{"formula": "Ti4ZrC5", "sg": "I4/m, tetragonal", "xc": "r2SCAN", "net magnetization [Bohr magnetons per atom]": 0.0}
{"formula": "GaCdSb3", "sg": "Pna21, orthorhombic", "xc": "r2SCANh", "net magnetization [Bohr magnetons per atom]": 0.0}
{"formula": "TiMnBi2O6", "sg": "Pc, monoclinic", "xc": "r2SCAN+U", "net magnetization [Bohr magnetons per atom]": 0.0}
{"formula": "Al4Si3N8", "sg": "R3m", "xc": "HSE06", "net magnetization [Bohr magnetons per atom]": 0.0}